Calculated properties

With DFT (r2SCAN), we obtain for oxygen interstitial (O_i) in amorphous In-Zn oxide with In:Zn = 1:5 (remark: a learned potential made the glass; not checked against measurements, and a related check on crystals missed) a standard deviation over sites of the transition level above valence band (0/-2) of 0.18 eV.